First-principles data

PBE0-D3(BJ) on r2SCAN+rVV10 geometries predicts that the reaction B-C + HF → B-F + H-C of one molecule with one B-C bond in amorphous SiBCN with 8% H (modelled as Si28B24N54C8H10) (at one 1.55 Å bond picked for a low transition state, with the attacked B bonded to 2 N and 1 C, and the leaving C to 3 B and 1 Si at angles of 93°, 99° and 105° to the bond) (remark: the glass is a bond-switching model; this glass's gap and easiest reactions may be those of defects) has a theoretical HOMO–LUMO gap at Γ of the initial molecule-free cell of 4.09 eV, a theoretical supercell band gap at Γ with the unreacted molecule nearby of 4.11 eV, a theoretical HOMO–LUMO gap of the transition-state cell at Γ of 4.14 eV and a theoretical product-state energy gap of the cell at the Gamma point of 3.95 eV. PBE0-D3(BJ) on r2SCAN+rVV10 geometries gives the reaction Si-O + NH3 → Si-NH2 + H-O of one molecule with one Si-O bond in SiOₓ (amorphous, x = 1.75, cell formula Si$_{40}$O$_{70}$) (at one Si–O bond taken as typical, 1.63 Å long and at 144° to the leaving atom's other bond, attacked Si coordinated to 3 O and 1 Si, leaving O to 2 Si) (remark: the glass is a bond-switching model) a theoretical HOMO–LUMO gap at Γ of the initial molecule-free cell of 6.75 eV, a theoretical supercell band gap at Γ with the unreacted molecule nearby of 6.74 eV, a theoretical HOMO–LUMO gap of the transition-state cell at Γ of 6.69 eV and a theoretical product-state energy gap of the cell at the Gamma point of 6.81 eV. r2SCAN+rVV10 gives the reaction Si-O + HBr → Si-Br + H-O of one molecule with one Si-O bond in organosilicate glass (SiCOH) with CH2 as a quarter of its bridges (modelled as Si32C16O48H32) (at one 1.64 Å bond picked for a low transition state, with the attacked Si bonded to 3 O and 1 C, and the leaving O to 2 Si at an angle of 135° to the bond) (remark: the glass is a bond-switching model) a theoretical HOMO–LUMO gap at Γ of the initial molecule-free cell of 5.35 eV, a theoretical supercell band gap at Γ with the unreacted molecule nearby of 5.34 eV, a theoretical HOMO–LUMO gap of the transition-state cell at Γ of 5.04 eV and a theoretical product-state energy gap of the cell at the Gamma point of 5.34 eV. PBE0-D3(BJ) on r2SCAN+rVV10 geometries predicts that the reaction Si-C + H2 → Si-H + H-C of one molecule with one Si-C bond in H-free amorphous silicon oxycarbide with 9 at.% C (Si$_{42}$C$_{10}$O$_{64}$ model) (scission of one typical 1.89 Å bond, first shell of attacked Si: 3 O + 1 C, of departing C: 4 Si, Si–C–Si angles involving this bond 107°, 114° and 117°) (remark: the glass is a bond-switching model) has a theoretical HOMO–LUMO gap at Γ of the initial molecule-free cell of 7.16 eV, a theoretical supercell band gap at Γ with the unreacted molecule nearby of 7.19 eV, a theoretical HOMO–LUMO gap of the transition-state cell at Γ of 6.34 eV and a theoretical product-state energy gap of the cell at the Gamma point of 7.30 eV. PBE0-D3(BJ) on r2SCAN+rVV10 geometries predicts that the reaction P=O + H2O → P(OH)-OH of one molecule with one P=O bond in phosphosilicate glass with one P to eight Si (modelled as Si32P4O74) (at one 1.45 Å bond picked for a low transition state and for a low product, with the attacked P bonded to 4 O, and the double bond's O to 1 P) (remark: the glass is a bond-switching model) has a theoretical HOMO–LUMO gap at Γ of the initial molecule-free cell of 7.79 eV, a theoretical supercell band gap at Γ with the unreacted molecule nearby of 7.75 eV, a theoretical HOMO–LUMO gap of the transition-state cell at Γ of 7.39 eV and a theoretical product-state energy gap of the cell at the Gamma point of 7.50 eV. PBE0-D3(BJ) on r2SCAN+rVV10 geometries gives the reaction Si-C + HBr → Si-Br + H-C of one molecule with one Si-C bond in hydrogenated amorphous SiCN with 39 atomic percent hydrogen (simulated as Si$_{36}$N$_{22}$C$_{28}$H$_{54}$) (single typical site: bond length 1.87 Å, Si under attack with 1 N and 3 C neighbors, departing C with 2 H and 2 Si neighbors and angles to the bond of 105°, 113° and 117°) (remark: the glass is a bond-switching model) a theoretical HOMO–LUMO gap at Γ of the initial molecule-free cell of 5.49 eV, a theoretical supercell band gap at Γ with the unreacted molecule nearby of 5.50 eV and a theoretical product-state energy gap of the cell at the Gamma point of 5.69 eV. PBE0-D3(BJ) on r2SCAN+rVV10 geometries predicts that the reaction Si-O + NH3 → Si-NH2 + H-O of one molecule with one Si-O bond in amorphous organosilicate dielectric (SiCOH) averaging 0.67 methyl groups per silicon atom (simulated as Si$_{27}$C$_{18}$O$_{45}$H$_{54}$) (representative scissile bond of 1.61 Å, attacked Si center 4-fold coordinated by O, departing O 2-fold by Si with a bond angle of 145°) (remark: the glass is a bond-switching model) has a theoretical HOMO–LUMO gap at Γ of the initial molecule-free cell of 7.88 eV, a theoretical supercell band gap at Γ with the unreacted molecule nearby of 6.87 eV, a theoretical HOMO–LUMO gap of the transition-state cell at Γ of 7.33 eV and a theoretical product-state energy gap of the cell at the Gamma point of 7.54 eV. PBE0-D3(BJ) on r2SCAN+rVV10 geometries gives the reaction Si-O + H2O → Si-OH + H-O of one molecule with one Si-O bond in a-SiOCN (11 at.% H, Si$_{40}$O$_{40}$N$_{18}$C$_{10}$H$_{14}$ supercell) (single typical site: bond length 1.62 Å, Si under attack with 3 O and 1 N neighbors, departing O with 2 Si neighbors and a bond angle of 120°) (remark: the glass is a bond-switching model) a theoretical HOMO–LUMO gap at Γ of the initial molecule-free cell of 6.67 eV and a theoretical supercell band gap at Γ with the unreacted molecule nearby of 6.71 eV. PBE0-D3(BJ) on r2SCAN+rVV10 geometries predicts that the reaction Hf-O + HCl → Hf-Cl + H-O of one molecule with one Hf-O bond in amorphous HfO2 (at one 2.1 Å bond picked as typical, with the attacked Hf bonded to 7 O, and the leaving O to 3 Hf at angles of 110° and 118° to the bond) (remark: a learned potential made the glass; the molecule falls apart with no barrier; the attacked bond doesn't fully break) has a theoretical product-state energy gap of the cell at the Gamma point of 6.05 eV. r2SCAN+rVV10 gives the reaction P=O + NH3 → P(NH2)-OH of one molecule with one P=O bond in BPSG oxide with atomic ratios B/Si = 3/14 and P/Si = 2/14 (simulation cell Si$_{28}$B$_{6}$P$_{4}$O$_{75}$) (selected typical bond: 1.45 Å, bonds from target P to O: 1.45, 1.57, 1.57 and 1.60 Å, coordination of the double-bond O: 1 P) (remark: the glass is a bond-switching model) a theoretical HOMO–LUMO gap at Γ of the initial molecule-free cell of 5.76 eV, a theoretical supercell band gap at Γ with the unreacted molecule nearby of 5.63 eV, a theoretical HOMO–LUMO gap of the transition-state cell at Γ of 4.93 eV and a theoretical product-state energy gap of the cell at the Gamma point of 4.95 eV. PBE0-D3(BJ) on r2SCAN+rVV10 geometries predicts that the reaction Si-O + HBr → Si-Br + H-O of one molecule with one Si-O bond in Si$_{22}$C$_{22}$O$_{33}$H$_{66}$ model of organosilicate glass (SiCOH) with a methyl-to-silicon ratio of 1 (at one 1.64 Å bond picked for a low transition state, with the attacked Si bonded to O at 1.61, O at 1.64, O at 1.64 and C at 1.84 Å, and the leaving O to 2 Si at an angle of 127° to the bond) (remark: the glass is a bond-switching model) has a theoretical HOMO–LUMO gap at Γ of the initial molecule-free cell of 7.60 eV, a theoretical supercell band gap at Γ with the unreacted molecule nearby of 7.72 eV, a theoretical HOMO–LUMO gap of the transition-state cell at Γ of 6.94 eV and a theoretical product-state energy gap of the cell at the Gamma point of 7.67 eV. r2SCAN+rVV10 gives the reaction Si-C + NH3 → Si-NH2 + H-C of one molecule with one Si-C bond in hydrogenated amorphous SiCN with 21 atomic percent hydrogen (simulated as Si$_{46}$N$_{32}$C$_{26}$H$_{28}$) (attack at the Si of one SiN2C2 unit, 1.91 Å bond picked for low final-state energy, leaving C attached to 1 H and 3 Si at 84°, 114° and 122° to this bond) (remark: the glass is a bond-switching model; this glass's gap and easiest reactions may be those of defects) a theoretical HOMO–LUMO gap at Γ of the initial molecule-free cell of 1.75 eV, a theoretical supercell band gap at Γ with the unreacted molecule nearby of 1.61 eV, a theoretical HOMO–LUMO gap of the transition-state cell at Γ of 1.32 eV and a theoretical product-state energy gap of the cell at the Gamma point of 1.92 eV. PBE0-D3(BJ) on r2SCAN+rVV10 geometries predicts that the reaction Si-N + NH3 → Si-NH2 + H-N of one molecule with one Si-N bond in a-Si$_{3}$N$_{4}$ (for cleavage of one 1.8 Å bond selected for a low transition-state energy, where the attacked Si has 4 N neighbors and the departing N has 3 Si neighbors, with angles of 114° and 115° to the bond at that N) (remark: a learned potential made the glass; the attacked bond doesn't fully break) has a theoretical HOMO–LUMO gap of the transition-state cell at Γ of 5.01 eV and a theoretical product-state energy gap of the cell at the Gamma point of 5.09 eV.